Computed values

According to PBEsol (partly with r²SCAN force constants) + T-matrix and Boltzmann transport, cadmium substituting for carbon in 4H-SiC (4H phase, C h-site, charge q = 0, 2 unpaired spins, defect density 1e20 cm⁻³, isotropic average) (remark: the same calculation in r2SCAN missed its lab check; leaves out scattering by the defect's spin or reorientation; from a small supercell, whose images affect the defect strongly) has a reduction of the lattice thermal conductivity at 300 K of 73 % and an added thermal resistivity at 300 K of 6.5 m K/kW.